Hf2ZrSnS8 (space group C2/m) was studied in HSE06+D3(BJ), where its computed min. direct gap equals 1.804 eV and its hole effective mass (harmonic mean over directions) equals 0.784 m_0.
Within HISS+SOC, orthorhombic In2GaAl2As5 (010) (space group Imm2) (8.3 Å thick film) is found to have a computed min. direct gap of 2.170 eV.
scheelite SrWO4 (101) (4.9 Å thick film) was studied in DFT-PBEsol, where its computed min. direct gap equals 4.966 eV.
Within DFT-r2SCAN, a sheet of HfSTe (space group P3m1) (1 layer) is found to have a computed min. direct gap of 0.860 eV.